DFT results

Formula	Symmetry	Method	Result
MnV5Cl12	#12	r2SCAN+U+rVV10	hole mass (along a) 3.3 m_e; hole mass (along b) 3.8 m_e
Mn5Ti(PO4)6	#1	r2SCAN+U	hole mass (at 17° from [101]) 1.4 m_e; hole mass (at 6° from [1−1−1]) 6.5 m_e; hole mass (at 17° from [110]) 12 m_e
Sr2CaP2	#36	r2SCAN+rVV10	hole mass (along a) 0.30 m_e; hole mass (along c) 1.7 m_e; hole mass (along b) 2.6 m_e
TlBiCdCl6	#163	r2SCAN+rVV10	hole mass (in the ab plane) 1.5 m_e; hole mass (along c) 1.1 m_e
TlMoHCl6	#1	r2SCAN+U+rVV10	hole mass (along c) 1.6 m_e; hole mass (at 17° from [110]) 9.2 m_e; hole mass (at 5° from [1−10]) 24 m_e
Na2AlBr5	#63	r2SCAN+rVV10	hole mass (along b) 3.3 m_e; hole mass (along a) 6.8 m_e; hole mass (along c) 17 m_e
antimony(V) chloride (SbCl5)	#194	r2SCAN+rVV10	hole mass (in the ab plane) 11 m_e; hole mass (along c) 3.3 m_e
K2PbNiO4	#5	r2SCAN+U	hole mass (at 11° from the normal to the ab plane) 1.5 m_e; hole mass (along b) 1.7 m_e; hole mass (at 11° from a) 7.1 m_e
CuGe12Si16P3	#1	r2SCAN	hole mass (at 18° from [01−1]) 0.18 m_e; hole mass (at 18° from [111]) 0.50 m_e; hole mass (at 19° from [1−10]) 2.6 m_e
K6PdAs2	#166	r2SCAN+rVV10	hole mass (in the ab plane) 2.4 m_e; hole mass (along c) 5.0 m_e
C5H5Br2N3	#60	r2SCAN+rVV10	hole mass (along a) 1.2 m_e; hole mass (along b) 6.3 m_e; hole mass (along c) 14 m_e
bismuth(V) fluoride (BiF5)	#87	r2SCAN+rVV10	hole mass (in the ab plane) 9.2 m_e; hole mass (along c) 20 m_e
Cr(SeO3)2	#14	r2SCAN+U	hole mass (at 6° from the normal to the ab plane) 2.8 m_e; hole mass (along b) 5.8 m_e; hole mass (at 6° from a) 5.9 m_e
Sr2PbF6	#71	r2SCAN	hole mass (along b) 2.1 m_e; hole mass (along a) 2.5 m_e
Tl2CdI2Cl2	#139	r2SCAN+rVV10	hole mass (in the ab plane) 0.97 m_e; hole mass (along c) 12 m_e
RbTl2ScF6	#14	r2SCAN	hole mass (at 17° from a) 9.4 m_e; hole mass (along b) 12 m_e; hole mass (at 17° from the normal to the ab plane) 17 m_e
Sr5Ta4O15	#165	r2SCAN	hole mass (in the ab plane) 6.9 m_e; hole mass (along c) 12 m_e
CaB2S4	R-3	r2SCAN	hole mass (in the ab plane) 4.8 m_e; hole mass (along c) 1.6 m_e
C6H6LiNO4	#14	r2SCAN+rVV10	hole mass (along a) 2.7 m_e; hole mass (along b) 13 m_e; hole mass (along c) 17 m_e
Cs2HfIBr5	I4mm	r2SCAN+rVV10	hole mass (in the ab plane) 1.7 m_e; hole mass (along c) 0.77 m_e
ordered Cs0.5Rb0.5ClO3	#15	r2SCAN	hole mass (at 14° from c) 8.2 m_e; hole mass (at 14° from the normal to the bc plane) 14 m_e; hole mass (along b) 29 m_e
SrAg5F8	I-4m2	r2SCAN	hole mass (in the ab plane) 4.2 m_e
CsLi2TaSe4	#40	r2SCAN+rVV10	hole mass (along b) 1.1 m_e; hole mass (along a) 1.1 m_e; hole mass (along c) 2.0 m_e
brannerite-type manganese(II) metavanadate	-	r2SCAN+U	hole mass (at 6° from [10−1]) 0.84 m_e; hole mass (at 14° from [101]) 1.3 m_e; hole mass (along b) 9.6 m_e